According to r²SCAN+rVV10, the NiAl(110)–LaScO3(100) (orthorhombic perovskite type) interface (remark: this method failed a lab check: a work of adhesion's change between two substrates) has a work of separation (WoS) of 1.54 J/m2, a work of adhesion Wad (at most 2γ_metal) of 1.54 J/m2 and a contact angle of 103 deg. According to r²SCAN+rVV10, the Cu(111)–TiSi2(001) (C49 structure) interface (remark: this method failed its lab check) has a work of separation (WoS) of 3.00 J/m2, a work of adhesion Wad (at most 2γ_metal) of 3.00 J/m2 and a contact angle of 52 deg. According to r²SCAN+rVV10, the InSe(0001) [P6_3/mmc]/BiSe2(10-1) interface has a work of interfacial separation of 0.20 J/m2, a shortest distance across the interface of 3.10 Å and an interface dipole Δ of -0.34 eV. At the r²SCAN+rVV10 level, Fm-3m HfO2(111) on Fm-3m Be2C(111) shows a work of interfacial separation of 0.67 J/m2, a shortest distance across the interface of 1.74 Å and an interface dipole Δ of -0.01 eV.